Simulation summary

amorphous In-Ga-Zn oxide (In:Ga:Zn = 5:1:6), O atom (bonded to 2 In and 2 Zn; 2.47 Å from the defect) at an O vacancy with one H 2.0 Å away (charge -1; as H on metal; the missing O was bonded to 1 In, 1 Ga and 1 Zn; the metals nearest to the vacant site are Zn at 1.6 Å, Ga at 1.7 Å, In at 2.3 Å, Zn at 3.4 Å and In at 3.4 Å)
functional: HSE06 on r²SCAN geometries
remark: such values missed their lab check; a learned potential made the glass; it may ionize in a larger cell; metals trap two of the electrons, and in HSE06 such forms are almost never as stable as charge +1
nuclear quadrupole coupling constant C_Q of ¹⁷O: 4.28 MHz

tetragonal rutile SnO2, Ta–Zn defect pair (Ta_Sn–Zn_Sn), charge +1, spin 1, about C1 symmetry, nucleus: Ta with 6 O at 1.86 to 2.09 Å, part of the defect, 4.9 Å from the atom with the most spin
functional: HSE06
remark: transition-metal guests' couplings missed their lab check; the isotropic part lacks core polarization; in a test radical the isotropic part was over 25% off the all-electron value
anisotropic hf constant b(¹⁸¹Ta) (defined by A∥ = a + 2b): -0.07 MHz

h-BN (space group P63/mmc), vacancy of B, net spin 1 μB at charge 0 and 2 μB at charge -1
functional: HISS
remark: may be a broken-symmetry spin state; such values missed their lab check
spectral width of the emission at T = 0 K (e⁻ capture, initial q = 0): 0.52 eV
emission linewidth at 0 K for hole capture by the -1 charge state: 0.52 eV

amorphous In-Ga-Zn-O (In:Ga:Zn = 1:3:6), O atom (bonded to 1 In, 2 Ga and 1 Zn; 2.73 Å from the defect) at an O vacancy (charge +2; the missing O was bonded to 1 Ga and 3 Zn; nearest metals Zn at 1.7 Å, Ga at 2.3 Å, Ga at 2.6 Å, Zn at 2.8 Å and Zn at 2.8 Å)
functional: LAK on r²SCAN geometries
remark: such values missed their lab check; a learned potential made the glass; includes a lasting rearrangement of the glass
nuclear quadrupole coupling constant C_Q of ¹⁷O: 2.07 MHz

anatase TiO2 (space group I41/amd), Ni on Ti's site, net spin 0 μB at charge 0 and 1 μB at charge -1
functional: HSE06
remark: the same atoms are lower as another defect; the host also self-traps holes; such barriers missed their lab check, and real ones can be far lower
classical hole trapping barrier from configuration-coordinate potential energy curves, defect charge -1 before capture: 0.01 eV
nonradiative hole capture barrier in the Marcus approximation, charge state -1 before capture: 0.01 eV

lone Ti adatom at a step of Pt(100) whose edge runs along a close-packed row
functional: transition-state theory on PBEsol with r²SCAN+rVV10's prefactor
remark: the same calculation in r2SCAN+rVV10 missed its lab check on barriers; the adatom is metastable, as it's lower once it enters or rearranges the surface; the prefactor is assumed, and may be tenfold off
single-path rate of adatom descent at the step via atomic exchange at 25 °C: 54000 s⁻¹
single-path rate of adatom descent at the step via atomic exchange at 100 °C: 2.1e+06 s⁻¹
single-path rate of adatom descent at the step via atomic exchange at 250 °C: 1.3e+08 s⁻¹
single-path rate of adatom descent at the step via atomic exchange at 400 °C: 1.3e+09 s⁻¹

trigonal Ni2Al3 (space group P-3m1, no. 164), vacancy-mediated migration of Rh, Al-site substitutional–vacancy pair, vacancy also on the Al site
functional: RPBE on r²SCAN geometries
remark: not checked against measurements; activation energies built on it missed their lab check
activation energy for migration within the (001) plane: 1.28 eV
upper-bound activation energy for migration in three dimensions: 1.43 eV
highest saddle-point energy for solute jumps, relative to the most stable solute–vacancy pair: 1.28 eV

amorphous In-Ga-Zn-O (In:Ga:Zn = 3:1:1), In atom (bonded to 6 O; 3.24 Å from the defect) at an O vacancy holding one H (charge -1; as H on metal; the missing O was bonded to 2 In and 2 Zn; nearest metals Zn at 1.7 Å, In at 1.9 Å, Zn at 2.2 Å, In at 2.4 Å and Zn at 3.3 Å)
functional: LAK on r²SCAN geometries
remark: such values missed their lab check, which had only other elements; a learned potential made the glass; it may ionize in a larger cell; metals trap two of the electrons, and in HSE06 such forms are almost never as stable as charge +1; the sign means little, as η is near 1
¹¹⁵In NMR quadrupolar coupling parameter C_Q: -186 MHz

amorphous Ga-Zn oxide (Ga:Zn = 1:1), O atom (bonded to 2 Ga and 1 Zn; 3.75 Å from the defect) at an O vacancy with one H 2.2 Å away (charge -1; as H on metal; the missing O was bonded to 1 Ga and 3 Zn; the metals nearest to the vacant site are Zn at 1.5 Å, Zn at 1.9 Å, Zn at 2.1 Å, Ga at 2.3 Å and Ga at 3.4 Å)
functional: r²SCAN
remark: not checked against measurements; a learned potential made the glass; the structure isn't a minimum in HSE06; metals trap two of the electrons; without the cell's charged background, about 0.2 eV higher per unit of positive charge; with the core hole its sign may differ
initial-state contribution to the O 1s binding energy shift from the average over O atoms in the defect-free film: -0.12 eV
O 1s BE shift (initial state only, same atom, defective minus pristine): -0.16 eV

amorphous In-Zn oxide (In:Zn = 1:2), In atom (bonded to 6 O; 3.45 Å from the defect) at interstitial H (charge -1; as H on metal; nearest metals In at 1.9 Å, In at 2.0 Å, Zn at 2.8 Å, In at 2.9 Å and Zn at 3.1 Å)
functional: r²SCAN
remark: not checked against measurements; a learned potential made the glass; usually not the lowest form at this charge; without the cell's charged background, about 0.2 eV higher per unit of positive charge; with the core hole its sign may differ
initial-state contribution to the In 1s binding energy shift from the average over In atoms in the defect-free film: -0.20 eV
In 1s BE shift (initial state only, same atom, defective minus pristine): -0.01 eV

amorphous oxide of In and Zn in the atomic ratio 1:1, O atom (bonded to 3 In; 2.45 Å from the defect) at interstitial H (charge -1; as a hydroxyl; nearest metals In at 2.6 Å, In at 2.7 Å, In at 3.2 Å, In at 3.2 Å and In at 3.4 Å)
functional: HSE06 on r²SCAN geometries
remark: such values missed their lab check; a learned potential made the glass; it may ionize in a larger cell; metals trap two of the electrons, and in HSE06 such forms are almost never as stable as charge +1
nuclear quadrupole coupling constant C_Q of ¹⁷O: -3.56 MHz

B1 MgO, Ti–vacancy defect pair (Ti_Mg–Vac_O), charge +1, spin 1/2, about C2v symmetry, nucleus: O with 5 Mg at 2.11 to 2.12 Å and 1 Ti at 2.13 Å, 2.13 Å from the atom with the most spin
functional: HSE06
principal component of A(¹⁷O) with the smallest absolute value: 0.39 MHz
oxygen-17 hyperfine interaction tensor eigenvalue with the middle absolute value: 1.71 MHz
¹⁷O A-tensor eigenvalue of largest magnitude: -7.97 MHz
core-polarisation term of the isotropic ¹⁷O HFCC: 1.58 MHz

H-covered Ge(001)-2×1, reaction GeH3(g) + H* → GeH4(g) (abstraction by a radical) at a surface Sn atom next to Ge, 2.56 nm² cell
functional: r²SCAN+rVV10
remark: this method missed its lab check on barriers; no saddle was found
activation energy from the start of the reaction path: 0.00 eV
overall reaction barrier, maximum energy rise from any state to a subsequent state, including product desorption: 0.16 eV

hexagonal NbB2 (space group P6/mmm, no. 191), O interstitial migration, along the fastest axis, parallel to the (001) plane, H2O and H2 partial pressures of 1 bar each, dilute-solution approximation, compound formation neglected
functional: PBEsol + harmonic transition-state theory on rescaled r²SCAN geometries and vibrations
remark: not checked against measurements; the real crystal is probably full of vacancies, unlike this ideal one
log₁₀[Φ/(atoms m⁻¹ s⁻¹)] at 100 °C: -50.0
log₁₀[Φ/(atoms m⁻¹ s⁻¹)] at 400 °C: -18.8
log₁₀[Φ/(atoms m⁻¹ s⁻¹)] at 800 °C: -4.3

bcc W Σ3 (111)[1-10] symmetric tilt grain boundary containing Al solute, 0.70 nm² per solute atom
functional: r²SCAN
remark: not checked against measurements
E_seg^FS (substitutional site in bulk W → as-cleaved surface site, negative = bound): -1.42 eV

the reaction CH3OH* → CH2OH* + H* on Mo(110) precovered with 10.7 O per nm², 1.12 nm² cell
functional: rev-vdW-DF2
remark: the layer has a lower arrangement that the search missed
length of the breaking C-H bond in the transition state: 1.48 Å
abs(ν_imag) at the TS, rigid slab: 1029 cm^-1
net Bader charge of the adsorbate at the transition state: -0.23 e
ΔE_ZPE‡ for the forward reaction: -0.16 eV

alpha-Al2O3, Mg–Y defect pair (Mg_Al–Y_Al), charge +2, spin 3/2, about C1 symmetry, nucleus: O with 3 Al at 1.89 to 2.14 Å, with the most spin
functional: HSE06
spin-up minus spin-down p occupation in the atom's PAW sphere: 0.597 electrons

Ge substituting for the Ga of a Ga dangling bond with three N back-bonds near the interface of Si3N4 on the polar faces of Al0.25Ga0.75N, 0.6 Å from interface 1 on the Al0.25Ga0.75N side, metal-face Al0.25Ga0.75N(0001) in contact with Si3N4
functional: TASK
remark: one site in one model; the same calculation in HSE06 missed its lab check
(+2/+1) charge transition level above the VBM of Al0.25Ga0.75N: 0.85 eV
(+1/0) charge transition level above the VBM of Al0.25Ga0.75N: 1.23 eV

diamond cubic Si (space group Fd-3m, no. 227), S–Ni defect pair (S_Si–Ni_i), charge +1, spin 1/2, about C1 symmetry, nucleus: Si with 4 Si at 2.34 to 2.35 Å, 5.23 Å from the atom with the most spin
functional: PBEsol on HSE06 geometries
remark: the isotropic part lacks core polarization
isotropic part of the ²⁹Si hyperfine tensor: -11.8 MHz
²⁹Si anisotropic HFCC A_aniso (A∥ = A_iso + 2A_aniso): -0.86 MHz

ClF3 adsorbed on a free monolayer of WSe2, coverage 0.66 per nm², intact
functional: r²SCAN+rVV10
shortest Cl_ads–Se_surf bond distance: 2.83 Å
largest Δd(Cl-F) on adsorption: 0.054 Å

amorphous Ga-Zn oxide (Ga:Zn = 1:2), O vacancy (charge +1; the missing O was bonded to 2 Ga and 1 Zn; nearest metals Zn at 1.4 Å, Ga at 2.1 Å, Ga at 2.5 Å, Ga at 2.7 Å and Ga at 3.3 Å)
functional: HSE06 on r²SCAN geometries
remark: not checked against measurements; a learned potential made the glass; this form is never the stable one in HSE06
standard deviation σ of the entire In, Ga and H hyperfine pattern in ESR: 78.0 mT
overall ESR hyperfine broadening from In, Ga and H nuclei (standard deviation σ, single dominant nucleus excluded): 1.6 mT
unpaired-spin participation ratio relative to the cell size (about 160 atoms): 0.038

polar Pca2₁ phase of Hf0.25Zr0.75O2 with 3.12 cat.% Si, zero external stress, single Zr24Hf7SiO64 SQS cell, concerted ferroelectric switching via tetragonal geometry
functional: LDA
remark: the same calculation in r2SCAN+rVV10 missed its lab check; real films switch at far lower fields
E_c (intrinsic, max. path slope, forward): 9.7 MV/cm
intrinsic E_c from the steepest slope of the path (backward): 9.8 MV/cm

Rh in place of one Ir atom 2.2 Å below the stepped Ir(211) surface
functional: rev-vdW-DF2
remark: this method missed its lab check on pure metals
E_sub (Rh replacing Ir, solid Rh and Ir as references): -0.14 eV
impurity segregation energy, E(this site) − E(same site type 4.6 Å deep): -0.06 eV

the gas-phase protolysis Sc(Me-amd)Cp2 + HCl → ScCp2Cl + HMe-amd, HMe-amd: N,N'-dimethylacetamidine, Me-amd: N,N'-dimethylacetamidinate
functional: transition-state theory with Eckart tunneling on ωB97M-V//ωB97X-D3(BJ)
remark: this method missed its lab check on rates; overstated, as the saddle lies below the reactants
log10(k_∞/cm³ molecule⁻¹ s⁻¹) at 100 °C: -13.7
log10(k_∞/cm³ molecule⁻¹ s⁻¹) at 200 °C: -13.9
log10(k_∞/cm³ molecule⁻¹ s⁻¹) at 300 °C: -14.1
log10(k_∞/cm³ molecule⁻¹ s⁻¹) at 400 °C: -14.2

hexagonal Ti5Si3 (space group P63/mcm, no. 193), He trapped at a vacancy of Ti, of the inequivalent Ti sites the lowest, He surrounded by 8 Ti and 6 Si, vacancy formation counted, gas-phase He as reference, pure titanium as reference for the removed Ti
functional: r²SCAN
remark: not checked against measurements
heat of solution without zero-point correction: 4.29 eV
heat of solution with zero-point correction: 4.38 eV

Y2O3 in the amorphous state, reaction Y-O + H2 → Y-H + H-O of one molecule with one Y-O bond, at one 2.28 Å bond picked for a low product, with the attacked Y bonded to 6 O, and the leaving O to 4 Y at angles of 89°, 100° and 134° to the bond, at the transition state
functional: r²SCAN+rVV10
remark: a learned potential made the glass; other bonds change too; the attacked bond doesn't fully break
net atomic charge on the attacked Y (Bader): 2.16 e
net atomic charge of the leaving O from Bader analysis: -1.38 e
Bader charge q of the attacking H from the incoming molecule: -0.46 e
Bader charge of the transferred hydrogen: 0.32 e

GaAs (space group F-43m) doped with 6.9×10²⁰ cm⁻³ Hg occupying 3.12% of the Ga sublattice, neutral dopants in a periodic supercell, undoped r2SCAN lattice parameters, without SOC
functional: TASK on r²SCAN geometries
remark: not checked against measurements
valence band maximum relative to the Fermi level: 0.211 eV
energy difference between the conduction band edge and the Fermi level (E_c − E_F): 1.628 eV

W on Hf's site near the interface of monoclinic HfO2(001) on amorphous SiO2, interface 2, 1.1 Å deep in monoclinic HfO2, 7 bonds to O
functional: HISS
remark: one site in one model; the same calculation in HSE06 missed its lab check
(+2/+1) charge transition level above the VBM of monoclinic HfO2: 3.41 eV
(+1/0) charge transition level above the VBM of monoclinic HfO2: 4.21 eV
(0/-1) charge transition level above the VBM of monoclinic HfO2: 5.75 eV

amorphous In-Ga oxide (In:Ga = 1:2), O atom (of those within 4 Å) whose 1s level changes most at an O vacancy (charge 0)
functional: LAK with a full core hole on r²SCAN geometries
remark: such values missed their lab check; a learned potential made the glass; some sites may ionize in a larger cell; some sites include a lasting rearrangement of the glass
E_centroid (O K-edge XAS, 528–548 eV, 1 eV broadening, calibrated to expt. ZnO peak, avg. of the 4 sites bonded to 3 Ga): 538.84 eV
spectral centroid E_c of the O K-edge absorption over 528–548 eV at 1 eV broadening, calibrated using the measured ZnO peak and averaged over the 9 sites with 2 In + 1 Ga coordination: 538.47 eV
spectral centroid E_c of the O K-edge absorption over 528–548 eV at 1 eV broadening, calibrated using the measured ZnO peak and averaged over the 3 sites with 2 In + 2 Ga coordination: 538.54 eV
spectral centroid E_c of the O K-edge absorption over 528–548 eV at 1 eV broadening, calibrated using the measured ZnO peak and averaged over the 14 sites with 1 In + 2 Ga coordination: 538.75 eV
mean shift of the O K-edge absorption onset relative to the same atom in the defect-free structure (33 sites): -0.27 eV
defect-induced shift of the O K-edge XAS onset for the same atom (lowest of 33 sites): -0.86 eV

wurtzite AlN, Be–Ti defect pair (Be_Al–Ti_Al), charge -1, spin 1/2, about Cs symmetry, nucleus: N with 1 Be at 1.83 Å, 2 Al at 1.85 Å and 1 Ti at 1.91 Å, 1.91 Å from the atom with the most spin
functional: HSE06
¹⁴N isotropic hyperfine coupling constant: -3.27 MHz
axial part b of the ¹⁴N hyperfine interaction (A∥ = a_iso + 2b): 0.22 MHz
e²Qq/h (¹⁴N): -1.13 MHz
EFG asymmetry parameter η: 0.23
site spin magnetisation (Voronoi-cell integration): -0.012 electrons
site-projected net spin of s character (PAW sphere): -0.001 electrons

monoclinic InGaZnO4 (space group P2/m, no. 10), Sn–Zn defect pair (Sn_In–Zn_Ga), ordered cation arrangement, at the In site with 6 O nearest neighbours, mean distance 2.19 Å, net magnetization 1 μB in charge state +1 and 0 μB in charge state 0
functional: r²SCAN
remark: one charge would lose its carrier to a band; such energies were too low in their lab check
vertical PL energy, conduction band electron captured by the defect at q = +1: 1.47 eV
vertical optical transition energy for hole ionization at q = +1: 0.32 eV

Me-amd* + CH3OH* → HMe-amd* + CH3O* on the Co(0001) surface, HMe-amd: N,N'-dimethylacetamidine, Me-amd: N,N'-dimethylacetamidinate
functional: harmonic transition-state theory on rev-vdW-DF2
remark: this method missed its lab check on barriers
log10(k_f/s⁻¹) at 200 °C, per site at unit coverages: 11.1
log10(k_f/s⁻¹) at 300 °C, per site at unit coverages: 11.2
log10(k_f/s⁻¹) at 400 °C, per site at unit coverages: 11.3
log10 of the backward rate constant in site⁻¹ s⁻¹ at 300 °C and unit coverages: 9.9